Simulation summary

## Al5 Mo3 Ni3 Ti1 [Cmm2]
SG4 results
remark: doubtful: the cell and its end members may not have kept one structure
energy of mixing from Ti2MoNi and Al2MoNi in the P4/mmm structure: -10.14 meV/atom

## Al1 Mo1 Ni1 Ti1 [Cmm2]
r2SCAN results
remark: doubtful: the cell and its end members may not have kept one structure
energy of mixing from Ti2MoNi and Al2MoNi in the P4/mmm structure: -2.515 meV/atom